Simulation summary

Formula & Space group & System & Functional & Remark & Result \\
\hline
otherwise H-covered Si(001)-2×1 & - & band of the symmetric Si-H stretch of SiH3 bonded to Ge (2 modes per cell) at the reacting site after the step Si2H6(g) → SiH3* + SiH3* (at the two atoms of one dimer (bare Ge and bare Ge)), 2.4 nm² cell & rev-vdW-DF2 & the product may have lower forms & intensity-weighted harmonic frequency ΣI_iω_i/ΣI_i 2129 cm⁻¹ \\
α-cristobalite SiO2(101) with 4.9 single silanols per nm² & - & band of the torsion of OH bonded to Mo (one mode per cell) at the reacting site after the step O-MoCl4* + H2O → O-MoCl3(OH)* + HCl (earlier: MoCl5 binds at O-H and loses Cl as HCl), 1.6 nm² cell & rev-vdW-DF2 & such values missed their lab check in r2SCAN+rVV10; the product may have lower forms; less sure, as it couples to atoms that were held & ν̃_harm 765 cm⁻¹ \\
β-trisilicon tetranitride & P6_3/m & Mg(Si)-Ti(Si) pair, charge -2, C1 symmetry, local vibrational mode: the 3rd highest of 4, mostly of atoms other than the defect's Mg & PBEsol at r²SCAN's lattice & may lie within the host's longitudinal optical band & ν_harm 1127 cm⁻¹ \\
monoclinic hafnium(IV) oxide & P2_1/c & O(i)-O(i) pair, charge +1, at a 3-fold site of O, C1 symmetry, local vibrational mode: the highest of 2 & HSE06 at r²SCAN's lattice & its lab check passed, but had no case like this & ν_harm 1063 cm⁻¹ \\